Computed values

| compound | space group | method | remark | energy of mixing from SbI3Cl8 and SbI3F8 in the P-1 structure [meV/atom] |
|---|---|---|---|---|
| SbI₃Cl₂F₆ | P1̄, no. 2 | SevenNet-0+D3(BJ) (machine-learned potential) | doubtful: the cell and its end members may not have kept one structure | 38.85 |